We ran AM05 on tetragonal Ni4O3Se (I-42m) and found that its DOS within ~0.4 eV of E_F is 0.690 states/eV per atom and its enthalpy of mixing ΔH_mix from the P42/mmc end members NiO and NiSe is 185.7 meV atom⁻¹. When cubic Ag3Co4Si4 (I-43m) is calculated with DFT (LDA), the DOS within ~0.4 eV of E_F is 0.596 states/eV per atom. We ran optB88-vdW on LaNi (C2/m) and found that its DOS within ~0.4 eV of E_F is 1.227 states/eV per atom. We ran optB86b-vdW on tetragonal HfPd4TiZr6 (I4mm) and found that its DOS within ~0.4 eV of E_F is 0.765 states/eV per atom.